Calculated properties

ruthenium (P6₃/mmc), solute element W at the (0001)-oriented free surface, non-reconstructed (011̄9) vicinal with terraces of mean width 10.5 Å bounded alternately by A and B steps, W dopant on a top-layer Ru site where the lower terrace meets the close-packed A step (square-faceted riser), line density 1 per 8.1 Å of step by RPBE on rescaled PBEsol geometries => magnetic moment of W 0.0 μB